Task: estimate the r²SCAN+rVV10 result for a gain peak (mostly the Si-H stretch of SiH bonded to two Si and Sn) in the infrared difference spectrum (after less before, reacting groups only, field normal to the surface, 20 cm-1 line width) of the step SiH4(g) → SiH3* + H* (at the two atoms of one dimer (bare Si and bare Sn)) on Si(001)-2×1 surface without adsorbates (A_cell = 2.4 nm²) (remark: not checked against measurements; this method's intensities are noisy on Si and Ge, and weak ones by twofold or more; the product may have lower forms).
Answer: increase in IIR per cell, reported as one line of the same peak amplitude 8.2 km/mol